Task: estimate the optB88-vdW//rev-vdW-DF2 result for SiH2N(C(CH3)(NCH(CH3)2))(CH(CH3)2) on the Co/Si-terminated CoSi(100) surface (remark: the same calculation in rev-vdW-DF2 missed its lab check).
Answer: formation energy ΔEf with respect to gaseous CH4, NH3, SiH4 and H2 3.86 eV